{"compound": "nickel beryllide (NiBe)", "space_group": "Pm-3m", "system": "r²SCAN geometry", "method": "LAK + Boltzmann transport with a constant relaxation time", "remark": "the same calculation in r2SCAN missed its lab check on Hall coefficients for a constant mean free path; the lattice has imaginary phonons at 295 K in one or more functionals; the mean Hall coefficient's sign depends on the scattering that is assumed", "ordinary low-field Hall coefficient RH at 295 K (negative for electrons) [×10⁻¹⁰ m³/C]": 0.808}
{"compound": "S-Al2CuMg", "system": "DFT-r2SCAN optimised structure, a0 < c0 < b0", "method": "HSE06 + Boltzmann transport with a constant mean free path", "remark": "the same calculation in r2SCAN missed its lab check", "low-field Hall coefficient R0 for H ∥ a at T = 295 K [×10⁻¹⁰ m³/C]": 2.58, "ordinary Hall effect (OHE) coefficient in a weak b-axis magnetic field at 295 K (negative for electrons) [×10⁻¹⁰ m³/C]": 3.38, "ordinary Hall resistivity per unit field ρH/B at 295 K for weak B along c (negative for electron-like conduction) [×10⁻¹⁰ m³/C]": 2.75, "directional mean of the ordinary Hall coefficient for ωcτ ≪ 1 at 295 K (RH < 0 for electrons) [×10⁻¹⁰ m³/C]": 2.90}
{"compound": "KRh2As2", "space_group": "I4/mmm", "system": "r²SCAN geometry", "method": "r2SCAN + Boltzmann transport with a constant relaxation time", "remark": "this method missed its lab check on Hall coefficients for a constant mean free path; so anisotropic that a polycrystal's value can lie far from the mean", "low-field Hall coefficient R0 for H ∥ a at T = 295 K [×10⁻¹⁰ m³/C]": -1.99, "ordinary Hall resistivity per unit field ρH/B at 295 K for weak B along c (negative for electron-like conduction) [×10⁻¹⁰ m³/C]": -5.63, "directional mean of the ordinary Hall coefficient for ωcτ ≪ 1 at 295 K (RH < 0 for electrons) [×10⁻¹⁰ m³/C]": -3.20}
{"compound": "Heusler ScPd2Sn", "space_group": "Fm-3m", "system": "r²SCAN geometry", "method": "HSE06 + Boltzmann transport with a constant relaxation time", "remark": "the same calculation in r2SCAN missed its lab check on Hall coefficients for a constant mean free path", "ordinary low-field Hall coefficient RH at 295 K (negative for electrons) [×10⁻¹⁰ m³/C]": 3.11}
{"compound": "famatinite Cu3SbS4", "system": "r²SCAN geometry", "method": "LAK + Boltzmann transport with a constant relaxation time", "remark": "the same calculation in r2SCAN missed its lab check on Hall coefficients for a constant mean free path; its Fermi surface is small, so slight doping could change this greatly; it has a gap, or nearly one, in some functional, so may be no metal; the mean Hall coefficient's sign depends on the scattering that is assumed", "low-field Hall coefficient R0 for H ∥ a at T = 295 K [×10⁻¹⁰ m³/C]": -115, "ordinary Hall resistivity per unit field ρH/B at 295 K for weak B along c (negative for electron-like conduction) [×10⁻¹⁰ m³/C]": -191, "directional mean of the ordinary Hall coefficient for ωcτ ≪ 1 at 295 K (RH < 0 for electrons) [×10⁻¹⁰ m³/C]": -141}
{"compound": "Rh2Si", "space_group": "Pnma", "system": "r2SCAN cell and atomic positions, with c > a > b", "method": "r2SCAN + spin-orbit coupling + Boltzmann transport with a constant relaxation time", "remark": "the same calculation in r2SCAN missed its lab check on Hall coefficients for a constant mean free path", "low-field Hall coefficient R0 for H ∥ a at T = 295 K [×10⁻¹⁰ m³/C]": 0.374, "ordinary Hall effect (OHE) coefficient in a weak b-axis magnetic field at 295 K (negative for electrons) [×10⁻¹⁰ m³/C]": -3.38, "ordinary Hall resistivity per unit field ρH/B at 295 K for weak B along c (negative for electron-like conduction) [×10⁻¹⁰ m³/C]": -2.82, "directional mean of the ordinary Hall coefficient for ωcτ ≪ 1 at 295 K (RH < 0 for electrons) [×10⁻¹⁰ m³/C]": -1.94}
{"compound": "B11 ZrAg", "system": "r²SCAN geometry", "method": "r2SCAN + spin-orbit coupling + Boltzmann transport with a constant mean free path", "remark": "the same calculation in r2SCAN missed its lab check; a component's sign depends on the scattering that is assumed", "low-field Hall coefficient R0 for H ∥ a at T = 295 K [×10⁻¹⁰ m³/C]": 1.72, "ordinary Hall resistivity per unit field ρH/B at 295 K for weak B along c (negative for electron-like conduction) [×10⁻¹⁰ m³/C]": -0.587, "directional mean of the ordinary Hall coefficient for ωcτ ≪ 1 at 295 K (RH < 0 for electrons) [×10⁻¹⁰ m³/C]": 0.951}
{"compound": "ZrNi2", "space_group": "Fd-3m", "system": "r²SCAN geometry", "method": "LAK + Boltzmann transport with a constant mean free path", "remark": "the same calculation in r2SCAN missed its lab check; the lattice has imaginary phonons at 295 K in one or more functionals; the mean Hall coefficient's sign depends on the scattering that is assumed", "ordinary low-field Hall coefficient RH at 295 K (negative for electrons) [×10⁻¹⁰ m³/C]": 0.751}
{"compound": "L12 LaPb3", "system": "r²SCAN geometry", "method": "r2SCAN + Boltzmann transport with a constant relaxation time", "remark": "this method missed its lab check on Hall coefficients for a constant mean free path; the mean Hall coefficient's sign depends on the scattering that is assumed", "ordinary low-field Hall coefficient RH at 295 K (negative for electrons) [×10⁻¹⁰ m³/C]": -0.197}
{"compound": "HfGe2", "space_group": "Cmcm", "system": "r2SCAN structure, axes c < a < b", "method": "r2SCAN + Boltzmann transport with a constant relaxation time", "remark": "this method missed its lab check on Hall coefficients for a constant mean free path; so anisotropic that a polycrystal's value can lie far from the mean", "low-field Hall coefficient R0 for H ∥ a at T = 295 K [×10⁻¹⁰ m³/C]": -24.5, "ordinary Hall effect (OHE) coefficient in a weak b-axis magnetic field at 295 K (negative for electrons) [×10⁻¹⁰ m³/C]": -4.30, "ordinary Hall resistivity per unit field ρH/B at 295 K for weak B along c (negative for electron-like conduction) [×10⁻¹⁰ m³/C]": -27.9, "directional mean of the ordinary Hall coefficient for ωcτ ≪ 1 at 295 K (RH < 0 for electrons) [×10⁻¹⁰ m³/C]": -18.9}
{"compound": "Cu2SnTe3", "space_group": "Imm2", "system": "r2SCAN structure, axes a < c < b", "method": "r2SCAN + Boltzmann transport with a constant relaxation time", "remark": "this method missed its lab check on Hall coefficients for a constant mean free path; without dispersion, so weakly bound layers or chains may lie too far apart; its Fermi surface is small, so slight doping could change this greatly; it has a gap, or nearly one, in some functional, so may be no metal; a component's sign depends on the scattering that is assumed; so anisotropic that a polycrystal's value can lie far from the mean", "low-field Hall coefficient R0 for H ∥ a at T = 295 K [×10⁻¹⁰ m³/C]": -266, "ordinary Hall effect (OHE) coefficient in a weak b-axis magnetic field at 295 K (negative for electrons) [×10⁻¹⁰ m³/C]": -145, "ordinary Hall resistivity per unit field ρH/B at 295 K for weak B along c (negative for electron-like conduction) [×10⁻¹⁰ m³/C]": -312, "directional mean of the ordinary Hall coefficient for ωcτ ≪ 1 at 295 K (RH < 0 for electrons) [×10⁻¹⁰ m³/C]": -241}
{"compound": "Ca3Rh8B6", "space_group": "Fmmm", "system": "crystal structure from r²SCAN, cell edges a, b, c in order of increasing length", "method": "r2SCAN + Boltzmann transport with a constant relaxation time", "remark": "this method missed its lab check on Hall coefficients for a constant mean free path", "low-field Hall coefficient R0 for H ∥ a at T = 295 K [×10⁻¹⁰ m³/C]": 6.45, "ordinary Hall effect (OHE) coefficient in a weak b-axis magnetic field at 295 K (negative for electrons) [×10⁻¹⁰ m³/C]": 1.27, "ordinary Hall resistivity per unit field ρH/B at 295 K for weak B along c (negative for electron-like conduction) [×10⁻¹⁰ m³/C]": 3.56, "directional mean of the ordinary Hall coefficient for ωcτ ≪ 1 at 295 K (RH < 0 for electrons) [×10⁻¹⁰ m³/C]": 3.76}
{"compound": "Lu5In3", "space_group": "P63/mcm", "system": "r²SCAN geometry", "method": "LAK + Boltzmann transport with a constant relaxation time", "remark": "the same calculation in r2SCAN missed its lab check on Hall coefficients for a constant mean free path; a lower, magnetic state may exist; a component's sign depends on the scattering that is assumed", "low-field Hall coefficient R0 for H ∥ a at T = 295 K [×10⁻¹⁰ m³/C]": -1.12, "ordinary Hall resistivity per unit field ρH/B at 295 K for weak B along c (negative for electron-like conduction) [×10⁻¹⁰ m³/C]": 3.98, "directional mean of the ordinary Hall coefficient for ωcτ ≪ 1 at 295 K (RH < 0 for electrons) [×10⁻¹⁰ m³/C]": 0.583}
{"compound": "KAu4Sn2", "space_group": "I-4c2", "system": "r2SCAN structure", "method": "HSE06 + Boltzmann transport with a constant mean free path", "remark": "the same calculation in r2SCAN missed its lab check", "low-field Hall coefficient R0 for H ∥ a at T = 295 K [×10⁻¹⁰ m³/C]": -3.30, "ordinary Hall resistivity per unit field ρH/B at 295 K for weak B along c (negative for electron-like conduction) [×10⁻¹⁰ m³/C]": 9.28, "directional mean of the ordinary Hall coefficient for ωcτ ≪ 1 at 295 K (RH < 0 for electrons) [×10⁻¹⁰ m³/C]": 0.894}
{"compound": "Ti2Ga3", "space_group": "P4/m", "system": "r2SCAN structure", "method": "LAK + Boltzmann transport with a constant mean free path", "remark": "the same calculation in r2SCAN missed its lab check; the mean Hall coefficient's sign depends on the scattering that is assumed", "low-field Hall coefficient R0 for H ∥ a at T = 295 K [×10⁻¹⁰ m³/C]": 3.03, "ordinary Hall resistivity per unit field ρH/B at 295 K for weak B along c (negative for electron-like conduction) [×10⁻¹⁰ m³/C]": -0.813, "directional mean of the ordinary Hall coefficient for ωcτ ≪ 1 at 295 K (RH < 0 for electrons) [×10⁻¹⁰ m³/C]": 1.75}
{"compound": "Heusler LiAg2In", "system": "r²SCAN geometry", "method": "r2SCAN + spin-orbit coupling + Boltzmann transport with a constant relaxation time", "remark": "the same calculation in r2SCAN missed its lab check on Hall coefficients for a constant mean free path", "ordinary low-field Hall coefficient RH at 295 K (negative for electrons) [×10⁻¹⁰ m³/C]": 0.634}
{"compound": "MoPt2", "space_group": "Immm", "system": "crystal structure from r²SCAN, cell edges a, b, c in order of increasing length", "method": "HSE06 + Boltzmann transport with a constant relaxation time", "remark": "the same calculation in r2SCAN missed its lab check on Hall coefficients for a constant mean free path; the lattice has imaginary phonons at 295 K in one or more functionals; so anisotropic that a polycrystal's value can lie far from the mean", "low-field Hall coefficient R0 for H ∥ a at T = 295 K [×10⁻¹⁰ m³/C]": 4.02, "ordinary Hall effect (OHE) coefficient in a weak b-axis magnetic field at 295 K (negative for electrons) [×10⁻¹⁰ m³/C]": 0.834, "ordinary Hall resistivity per unit field ρH/B at 295 K for weak B along c (negative for electron-like conduction) [×10⁻¹⁰ m³/C]": 1.71, "directional mean of the ordinary Hall coefficient for ωcτ ≪ 1 at 295 K (RH < 0 for electrons) [×10⁻¹⁰ m³/C]": 2.19}
{"compound": "elemental barium (Ba)", "space_group": "Im-3m", "system": "r²SCAN geometry", "method": "PBEsol + Boltzmann transport with a constant relaxation time", "remark": "the same calculation in r2SCAN missed its lab check on Hall coefficients for a constant mean free path; the structure isn't fully relaxed", "ordinary low-field Hall coefficient RH at 295 K (negative for electrons) [×10⁻¹⁰ m³/C]": 10.8}
{"compound": "CuS2", "space_group": "Pnnm", "system": "r2SCAN structure, axes c < a < b", "method": "LAK + Boltzmann transport with a constant mean free path", "remark": "the same calculation in r2SCAN missed its lab check", "low-field Hall coefficient R0 for H ∥ a at T = 295 K [×10⁻¹⁰ m³/C]": 1.02, "ordinary Hall effect (OHE) coefficient in a weak b-axis magnetic field at 295 K (negative for electrons) [×10⁻¹⁰ m³/C]": 1.79, "ordinary Hall resistivity per unit field ρH/B at 295 K for weak B along c (negative for electron-like conduction) [×10⁻¹⁰ m³/C]": 2.22, "directional mean of the ordinary Hall coefficient for ωcτ ≪ 1 at 295 K (RH < 0 for electrons) [×10⁻¹⁰ m³/C]": 1.68}
{"compound": "Zr5Sb3S", "space_group": "P63/mcm", "system": "r2SCAN structure", "method": "r2SCAN + Boltzmann transport with a constant mean free path", "remark": "this method missed its lab check; a component's sign depends on the scattering that is assumed; so anisotropic that a polycrystal's value can lie far from the mean", "low-field Hall coefficient R0 for H ∥ a at T = 295 K [×10⁻¹⁰ m³/C]": 2.89, "ordinary Hall resistivity per unit field ρH/B at 295 K for weak B along c (negative for electron-like conduction) [×10⁻¹⁰ m³/C]": 15.1, "directional mean of the ordinary Hall coefficient for ωcτ ≪ 1 at 295 K (RH < 0 for electrons) [×10⁻¹⁰ m³/C]": 6.97}
{"compound": "LiIrB", "space_group": "Fddd", "system": "r2SCAN structure, axes a < b < c", "method": "LAK + Boltzmann transport with a constant relaxation time", "remark": "the same calculation in r2SCAN missed its lab check on Hall coefficients for a constant mean free path", "low-field Hall coefficient R0 for H ∥ a at T = 295 K [×10⁻¹⁰ m³/C]": 15.1, "ordinary Hall effect (OHE) coefficient in a weak b-axis magnetic field at 295 K (negative for electrons) [×10⁻¹⁰ m³/C]": 11.6, "ordinary Hall resistivity per unit field ρH/B at 295 K for weak B along c (negative for electron-like conduction) [×10⁻¹⁰ m³/C]": -21.9, "directional mean of the ordinary Hall coefficient for ωcτ ≪ 1 at 295 K (RH < 0 for electrons) [×10⁻¹⁰ m³/C]": 1.60}
{"compound": "RhIn3", "space_group": "P42/mnm", "system": "r²SCAN geometry", "method": "HSE06 + Boltzmann transport with a constant mean free path", "remark": "the same calculation in r2SCAN missed its lab check; a component's sign depends on the scattering that is assumed", "low-field Hall coefficient R0 for H ∥ a at T = 295 K [×10⁻¹⁰ m³/C]": 5.49, "ordinary Hall resistivity per unit field ρH/B at 295 K for weak B along c (negative for electron-like conduction) [×10⁻¹⁰ m³/C]": -17.6, "directional mean of the ordinary Hall coefficient for ωcτ ≪ 1 at 295 K (RH < 0 for electrons) [×10⁻¹⁰ m³/C]": -2.21}
{"compound": "Heusler Ni2NbGa", "space_group": "Fm-3m", "system": "r2SCAN structure", "method": "PBEsol + Boltzmann transport with a constant mean free path", "remark": "the same calculation in r2SCAN missed its lab check; the lattice has imaginary phonons at 295 K in one or more functionals", "ordinary low-field Hall coefficient RH at 295 K (negative for electrons) [×10⁻¹⁰ m³/C]": 3.02}
{"compound": "A15 Nb3Sb", "system": "r²SCAN geometry", "method": "r2SCAN + spin-orbit coupling + Boltzmann transport with a constant mean free path", "remark": "the same calculation in r2SCAN missed its lab check; the mean Hall coefficient's sign depends on the scattering that is assumed", "ordinary low-field Hall coefficient RH at 295 K (negative for electrons) [×10⁻¹⁰ m³/C]": 5.35}